N1 Na3 [Pnma]; r2SCAN; theoretical E_gap: 0.00 eV
Fe1 Ge1 V1 [Ima2]; r2SCAN; formation energy from the elements: -0.20 eV atom⁻¹
tetragonal Cd₃P₂; r2SCAN; theoretical E_gap: 0.38 eV; vs observed: band gap = 0.5 eV (bulk)
MnAu8Zn2 [C2/m]; r2SCAN; theoretical SOC-corrected band gap: 0.00 eV
MoNi12In3 [P4/mmm]; r2SCAN; cell volume per atom: 12.3 Å^3/atom
Al1 Pt1 Rh1 Zn1 [P4mm]; r2SCAN; Vzz(Al): 0.20 ×10²¹ V/m²; Al quadrupolar asymmetry parameter ηQ: 0.00; unsigned quadrupole coupling constant (QCC) of Al: 0.721 MHz; highest pure quadrupole resonance frequency of aluminum: 0.216 MHz
N1 Pd1 Ti2 [P6₃/mmc]; r2SCAN; ⟨q_Bader⟩(Ti): 1.52 e; ⟨q_Bader⟩(Pd): -1.17 e; ⟨q_Bader⟩(N): -1.88 e
Ni14AlSb [P4/mmm]; HSE06; theoretical E_gap: 0.00 eV
BaLaNiO4 [I4mm]; r²SCAN+U; spectral width of the indefinite-permittivity range: 0.46 eV; avg. Im ε_inter for λ from 800 to 2500 nm: 3.4
Am1 Cr2 La1 O6 [Pmc2₁]; r²SCAN+U; m(Am): 5.47 Bohr magnetons
Fe3(BO3)2 [Pnnm]; r²SCAN+U; first-order pressure coefficient of the electronic gap: -14.2 meV/GPa; theoretical derivative of the band gap with respect to ln V: 2.04 eV; theoretical dE_g^dir/d ln V: 1.93 eV; logarithmic volume derivative of the magnetic moment: 0.06; modulus of hydrostatic compression: 143 GPa
Br6 Ti1 V1 [P-31m]; r²SCAN+U+rVV10; cell volume per atom: 28.4 Å^3/atom
Fe3 Y2 [Cmce]; r2SCAN; modulus of rigidity (G): 32.6 GPa; Young modulus: 85.3 GPa; lateral contraction ratio ν: 0.31; D_calc: 6.02 g/cm³; modulus of hydrostatic compression: 74.3 GPa; universal elastic anisotropy index: 0.36
MgRuB2 [Pnma]; r2SCAN; Vzz(Mg): 0.49 ×10²¹ V/m²; Mg quadrupolar asymmetry parameter ηQ: 0.53; unsigned quadrupole coupling constant (QCC) of Mg: 2.36 MHz; highest pure quadrupole resonance frequency of magnesium: 0.676 MHz; Vzz(Ru): 6.34 ×10²¹ V/m²; Ru quadrupolar asymmetry parameter ηQ: 0.18
Co5 Ge1 Y12 [Immm]; r2SCAN; net magnetic moment μ: 0.00 μ_B/atom
Fe1 Ir1 Nb14 [P4/mmm]; r2SCAN; Fermi-level DOS including spin-orbit effects: 0.82 per eV per atom; cohesive energy including spin-orbit coupling: 6.35 eV atom⁻¹